## CsPuH2Cl8 (space group P-1)
r2SCAN+rVV10 results
maximum local spin magnetic moment μ_spin within a sphere: 3.16 μ_B

## ScIr2Ga4 (space group R-3m)
r²SCAN results
avg. Im ε_inter for λ from 800 to 2500 nm: 18